Computed values

| formula | space group | case | functional | remark | result |
|---|---|---|---|---|---|
| amorphous InGaZnO4 of low density (5.24 g/cm³) | - | O atom (neighbours Ga at 1.84 Å (which has 4 O), Ga at 1.84 Å (4 O), Zn at 2.02 Å (4 O)), defect-free, quenched sample 7 | r2SCAN ΔSCF | not checked against measurements; a learned potential made the glass | O 1s BE shift vs. mean O BE of the defect-free film 0.44 eV |
| monoclinic HfO2 | P21/c | Se on O's site, charge 0, on the O site with 3 Hf at 2.04 to 2.14 Å, atom: O with 4 Hf at 2.06 to 2.26 Å, 4.3 Å from the defect | PBEsol ΔSCF on r2SCAN geometries | such values missed their lab check | O 1s XPS chemical shift vs. the equivalent site in the defect-free crystal 0.33 eV; O 1s core-level shift with respect to the site-averaged pristine bulk value 0.57 eV |
| HfO2/SiO2/strained-Si0.75Ge0.25(001) stack (Si in-plane lattice parameter) | - | O atom (bonded to 2 Si at 1.62 to 1.69 Å with an angle of 140°; 3.4 Å from the defect's centre; 1.0 Å into the amorphous SiO2 from the Si0.75Ge0.25/SiO2 interface at the channel's upper face) at a Si dangling bond (backed by two Si and one Ge) (charge -1; 0.1 Å into the Si0.75Ge0.25 from the Si0.75Ge0.25/SiO2 interface at the channel's upper face) in a stack | PBEsol ΔSCF on HSE06 geometries | atoms' shifts narrowly missed their lab check; one small model of the interface; the alloy is an ordered stand-in | O 1s BE shift vs. the mean BE inside defect-free a-SiO2 on the channel's top surface -1.11 eV; initial-state part of the O 1s shift (relative to the mean line inside the amorphous SiO2 on the channel's upper face without the defect) -0.38 eV; final-state (screening) part of the O 1s shift (relative to the mean line inside the amorphous SiO2 on the channel's upper face without the defect) -0.73 eV |
| amorphous indium gallium zinc oxide with an atomic ratio of In:Ga:Zn = 4:1:1 | - | O atom (neighbours In at 2.03 Å (which has 5 O), In at 2.09 Å (5 O), In at 2.19 Å (6 O); 2.68 Å from the defect) at an O vacancy (charge +2; the missing O was bonded to 3 In and 1 Ga; nearest metals Ga at 2.1 Å, In at 2.5 Å, In at 2.5 Å, In at 2.6 Å and Zn at 2.8 Å) | HSE06 ΔSCF on r2SCAN geometries | not checked against measurements; a learned potential made the glass; without the cell's charged background, about 0.2 eV higher per unit of positive charge | O 1s BE shift vs. mean O BE of the defect-free film -0.12 eV |
| non-crystalline SiO2 carrying 4.1 OH per nm² of surface | - | O atom (in CO2; bonded to C, and to Si of the surface; accepting an H bond from O) of reacted CO2 (inserted into a surface Si-O bond), areal coverage of 0.69 per square nanometer | PBEsol ΔSCF on r2SCAN+rVV10 geometries | not checked against measurements; one small patch, and a learned potential made the glass; the surface is metastable, as it has a lower form; other products may be lower | ΔBE(O 1s) vs. O bonded to C in CO2(g) -1.95 eV |
| atomistic model 2 of SiO2 on the (001) surface of silicon | - | O atom (bonded to 2 Si at 1.61 to 1.72 Å with an angle of 146°; 3.3 Å from the defect's centre; 0.8 Å into the Si from the interface) at interstitial H (charge -1; 3.1 Å into the Si from the interface) in a stack | PBEsol ΔSCF on HSE06 geometries | atoms' shifts narrowly missed their lab check; one small model of the interface | change in the same atom's O 1s binding energy on introducing the defect -1.00 eV; O 1s core-level shift in the initial-state approximation, with respect to the same atom in the absence of the defect -0.86 eV; final-state contribution to the O 1s core-level shift relative to the same atom without the defect -0.14 eV |
| bilayer of a-Al2O3 on top of a-SiO2 | - | O atom (bonded to 1 Si at 1.71 Å and 2 Al at 1.84 to 2.07 Å; 4.3 Å from the defect's centre; 0.9 Å into the amorphous Al2O3 from the interface) at an O vacancy (charge +2; 0.5 Å into the amorphous SiO2 from the interface) in a stack | r2SCAN ΔSCF on HSE06 geometries | atoms' shifts narrowly missed their lab check; one small model of the interface | change in the same atom's O 1s binding energy on introducing the defect 2.29 eV |
| amorphous indium gallium zinc oxide with an atomic ratio of In:Ga:Zn = 3:2:1 | - | O atom (neighbours Ga at 1.83 Å (which has 4 O), Zn at 1.86 Å (4 O), In at 2.17 Å (6 O); 2.95 Å from the defect) at an O vacancy (charge 0; the missing O was bonded to 2 In and 1 Zn; nearest metals In at 1.6 Å, In at 2.3 Å, Ga at 2.8 Å, Zn at 2.9 Å and Ga at 3.4 Å) | HSE06 ΔSCF on r2SCAN geometries | not checked against measurements; a learned potential made the glass | O 1s BE shift vs. mean O BE of the defect-free film 0.02 eV |